First-principles data

RuRhZnSn in F-43m, (110) surface, 8.7 Å film
functional: r2SCAN+rVV10
remark: doubtful
density of states within about 0.2 eV of the Fermi energy: 0.562 states/eV per atom